With PBEsol, we obtain for a neutral Ni vacancy defect (next to 2 Fe, 8 Ni and 2 Pt) in orthorhombic FePtPdNi5 [Pmmm, #47] (32-atom cell) an electronic DOS in a window of about ±0.4 eV centered on the Fermi energy of 1.227 states/eV per atom, a spin polarization ratio near the Fermi energy of -48.08 %, a total spin moment per cell of 26.37 Bohr magnetons and a highest spin moment of any atom of 2.968 Bohr magnetons.